DFT results

| Compound | Space group | Case | Method | Computed minimum direct band gap [eV] |
|---|---|---|---|---|
| ZnCsI3 | C2/m, #12 | - | r2SCAN | 3.697 |
| (11-20)-oriented ZnKSb surface | P-6m2, #187 | slab thickness = 9.0 Å | HSE06 | 1.409 |